Calculated properties

amorphous ternary oxide containing indium and gallium in a mole ratio of 3 to 1, O atom (bonded to 4 In; 2.63 Å from the defect) at interstitial H (charge -1; as a hydroxyl; nearest metals In at 2.5 Å, In at 2.7 Å, In at 2.7 Å, In at 2.7 Å and In at 2.8 Å) by LAK on r²SCAN geometries (remark: such values missed their lab check; a learned potential made the glass; it may ionize in a larger cell; metals trap two of the electrons, and in HSE06 such forms are almost never as stable as charge +1) → ¹⁷O QCC (C_Q) 2.81 MHz
amorphous ternary oxide containing gallium and zinc in a mole ratio of 1 to 5, O atom (bonded to 2 Ga and 1 Zn; 2.94 Å from the defect) at an O vacancy (charge +2; the missing O was bonded to 1 Ga and 2 Zn; nearest metals Zn at 2.0 Å, Ga at 2.0 Å, Zn at 2.5 Å, Zn at 3.2 Å and Ga at 3.2 Å) by HSE06 on r²SCAN geometries (remark: such values missed their lab check; a learned potential made the glass) → ¹⁷O QCC (C_Q) 5.42 MHz
amorphous InGaZnO4 (cooled at 270 K/ps), O atom (bonded to 1 In and 3 Zn; to 1 In, 1 Ga and 2 Zn without the defect; 2.66 Å from the defect) at interstitial H (charge -1; as H on metal; nearest metals Ga at 1.6 Å, Zn at 2.5 Å, Zn at 2.8 Å, Ga at 3.1 Å and Ga at 3.2 Å) by HSE06 on r²SCAN geometries (remark: such values missed their lab check; a learned potential made the glass; usually not the lowest form at this charge) → ¹⁷O QCC (C_Q) 1.83 MHz
amorphous ternary oxide containing indium and zinc in a mole ratio of 1 to 2, O atom (bonded to 2 In and 2 Zn at 1.98 to 2.09 Å), quenched structure 2, no defects by LAK on r²SCAN geometries (remark: such values missed their lab check; a learned potential made the glass) → ¹⁷O QCC (C_Q) 1.79 MHz
amorphous ternary oxide containing gallium and zinc in a mole ratio of 5 to 1, O atom (bonded to 3 Ga at 1.84 to 2.03 Å), quenched structure 1, no defects by LAK on r²SCAN geometries (remark: such values missed their lab check; a learned potential made the glass) → ¹⁷O QCC (C_Q) 5.01 MHz
amorphous ternary oxide containing indium and zinc in a mole ratio of 2 to 1, O atom (bonded to 2 In and 3 Zn; 3.24 Å from the defect) at interstitial H (charge +1; as a hydroxyl; nearest metals Zn at 2.4 Å, Zn at 2.5 Å, In at 2.6 Å, In at 2.7 Å and In at 2.9 Å) by r²SCAN (remark: such values missed their lab check; a learned potential made the glass) → ¹⁷O QCC (C_Q) -1.31 MHz, EFG asymmetry parameter η 0.66
amorphous ternary oxide containing indium and gallium in a mole ratio of 2 to 1, O atom (bonded to 1 In and 2 Ga at 1.84 to 2.23 Å), quenched structure 2, no defects by LAK on r²SCAN geometries (remark: such values missed their lab check; a learned potential made the glass) → ¹⁷O QCC (C_Q) 5.74 MHz
amorphous In-Ga-Zn-O (In:Ga:Zn = 1:1:2), O atom (bonded to 1 In and 2 Ga; 3.69 Å from the defect) at interstitial H (charge -1; as a hydroxyl; nearest metals Ga at 2.4 Å, In at 2.6 Å, Zn at 2.9 Å, Ga at 3.1 Å and Ga at 3.3 Å) by HSE06 on r²SCAN geometries (remark: such values missed their lab check; a learned potential made the glass; metals trap two of the electrons, and in HSE06 such forms are almost never as stable as charge +1; includes a lasting rearrangement of the glass) → ¹⁷O QCC (C_Q) 6.19 MHz
amorphous In-Ga-Zn-O (In:Ga:Zn = 2:1:1), O atom (bonded to 3 In at 2.08 to 2.12 Å), quenched structure 5, no defects by r²SCAN with semicore states (remark: such values missed their lab check; a learned potential made the glass) → ¹⁷O QCC (C_Q) 5.49 MHz
amorphous In-Ga-Zn-O (In:Ga:Zn = 3:2:1), O atom (bonded to 1 In, 1 Ga and 1 Zn at 1.85 to 2.16 Å) (the higher in coupling of 2 such), quenched structure 1, no defects by HSE06 on r²SCAN geometries (remark: such values missed their lab check; a learned potential made the glass) → ¹⁷O QCC (C_Q) 6.08 MHz
amorphous In-Ga-Zn-O (In:Ga:Zn = 5:1:3), O atom (bonded to 1 In, 1 Ga and 2 Zn; 3.20 Å from the defect) at an O vacancy holding two H (charge +2; as one H on metal and a hydroxyl; the missing O was bonded to 3 In and 1 Ga; nearest metals Ga at 1.8 Å, In at 2.3 Å, In at 2.3 Å, In at 2.3 Å and In at 3.5 Å) by LAK on r²SCAN geometries (remark: such values missed their lab check; a learned potential made the glass) → ¹⁷O QCC (C_Q) 3.03 MHz
amorphous In-Ga-Zn oxide (In:Ga:Zn = 1:2:1), O atom (bonded to 2 In, 1 Ga and 1 Zn at 1.87 to 2.48 Å), defect-free, quenched sample 4 by HSE06 on r²SCAN geometries (remark: such values missed their lab check; a learned potential made the glass; the sign means little, as η is near 1) → ¹⁷O QCC (C_Q) 2.87 MHz
amorphous In-Ga-Zn-O (In:Ga:Zn = 1:3:6), O atom (bonded to 2 Ga and 2 Zn at 1.89 to 2.11 Å), quenched structure 1, no defects by LAK on r²SCAN geometries (remark: such values missed their lab check; a learned potential made the glass) → ¹⁷O QCC (C_Q) -2.42 MHz
amorphous In-Ga-Zn-O (In:Ga:Zn = 4:1:1), O atom (bonded to 4 In; 2.45 Å from the defect) at an O vacancy (charge +2; the missing O was bonded to 3 In and 1 Ga; nearest metals In at 2.2 Å, In at 2.3 Å, In at 2.4 Å, Ga at 2.4 Å and In at 3.1 Å) by HSE06 on r²SCAN geometries (remark: such values missed their lab check; a learned potential made the glass) → ¹⁷O QCC (C_Q) 3.89 MHz
amorphous ternary oxide containing gallium and zinc in a mole ratio of 2 to 1, O atom (bonded to 3 Ga; 3.65 Å from the defect) at interstitial H (charge +1; as a hydroxyl; nearest metals Ga at 2.4 Å, Zn at 2.5 Å, Zn at 2.5 Å, Ga at 2.7 Å and Ga at 2.8 Å) by HSE06 on r²SCAN geometries (remark: such values missed their lab check; a learned potential made the glass) → ¹⁷O QCC (C_Q) 4.78 MHz
amorphous ternary oxide containing indium and gallium in a mole ratio of 1 to 1, O atom (bonded to 2 In and 1 Ga; 2.54 Å from the defect) at an O vacancy (charge +2; the missing O was bonded to 3 In; nearest metals In at 1.9 Å, In at 2.3 Å, In at 2.4 Å, In at 3.1 Å and Ga at 3.2 Å) by r²SCAN (remark: such values missed their lab check; a learned potential made the glass) → ¹⁷O QCC (C_Q) -3.47 MHz, EFG asymmetry parameter η 0.74